Calculated properties

| formula | space group | method | average electron effective mass [m_e] |
|---|---|---|---|
| Na2BeGeS4 | I-4 | PBEsol | 2.27 |
| Hf<sub>3</sub>TeSe<sub>5</sub> | P31m | HSE06+D3(BJ) | 0.40 |